{"compound": "monoclinic (P21/c) ZrO2 with Y on 6.25% of the cation sites, Gd on 6.25% of the cation sites and compensating vacancies on 3.12% of the O sites", "system": "stress-free, one quasi-random Zr28Y2Gd2O62 cell", "method": "r2SCAN+rVV10", "remark": "not checked against measurements; a more distorted form of the stress-free polar phase is lower", "total energy relative to the ferroelectric orthorhombic phase (Pca21) [meV per formula unit]": -27.9}
{"compound": "monoclinic (P21/c) ZrO2 where Y occupies 6.25% of the cation sites and F occupies 3.12% of the anion sites", "system": "cell and ions relaxed to zero stress, single Zr30Y2O62F2 SQS cell", "method": "PBEsol", "remark": "not checked against measurements", "total energy relative to the ferroelectric orthorhombic phase (Pca21) [meV per formula unit]": -44.7}
{"compound": "antipolar orthorhombic (Pbca) HfO2 with La on 12.5% of the cation sites and Mo on 6.25% of the cation sites", "system": "stress-free, one quasi-random Hf26La4Mo2O64 cell", "method": "HSE06 on r2SCAN+rVV10 geometries", "remark": "not checked against measurements", "total energy relative to the ferroelectric orthorhombic phase (Pca21) [meV per formula unit]": 11.1}
{"compound": "tetragonal (P42/nmc) ZrO2 with Al on 3.12% of the cation sites, Gd on 3.12% of the cation sites and compensating vacancies on 1.56% of the O sites", "system": "stress-free, one quasi-random Zr30AlGdO63 cell", "method": "r2SCAN+rVV10", "remark": "this method missed its lab check", "total energy relative to the ferroelectric orthorhombic phase (Pca21) [meV per formula unit]": -11.0}
{"compound": "tetragonal (P42/nmc) ZrO2 with Gd on 12.5% of the cation sites, Ti on 6.25% of the cation sites and compensating vacancies on 3.12% of the O sites", "system": "stress-free, one quasi-random Zr26Gd4Ti2O62 cell", "method": "r²SCAN", "remark": "the same calculation in r2SCAN+rVV10 missed its lab check; the polar phase is strongly distorted", "total energy relative to the ferroelectric orthorhombic phase (Pca21) [meV per formula unit]": -26.7}
{"compound": "t-HfO2:Yb (P42/nmc) with 18.8% Yb on the cation sublattice and 4.69% charge-compensating V_O on the O sublattice", "system": "cell and ions relaxed to zero stress, single Hf26Yb6O61 SQS cell", "method": "PBEsol", "remark": "the same calculation in r2SCAN+rVV10 missed its lab check; the polar phase is strongly distorted; a more distorted form of the stress-free polar phase is lower; the tetragonal cell is distorted, and is tetragonal only on average; nearer to cubic than to tetragonal", "total energy relative to the ferroelectric orthorhombic phase (Pca21) [meV per formula unit]": -36.1}
{"compound": "tetragonal (P42/nmc) ZrO2 with Y on 6.25% of the cation sites and compensating vacancies on 1.56% of the O sites, with the dopants filling adjacent cation planes in turn, normal to the polar phase's c axis", "system": "stress-free, Zr30Y2O63 cell", "method": "r²SCAN", "remark": "the same calculation in r2SCAN+rVV10 missed its lab check", "total energy relative to the ferroelectric orthorhombic phase (Pca21) [meV per formula unit]": 3.6}
{"compound": "m-phase HfO2 (P21/c) containing scandium at 12.5% and tantalum at 12.5% of all cations", "system": "cell and ions relaxed to zero stress, single Hf24Sc4Ta4O64 SQS cell", "method": "PBEsol", "remark": "not checked against measurements", "total energy relative to the ferroelectric orthorhombic phase (Pca21) [meV per formula unit]": -61.2}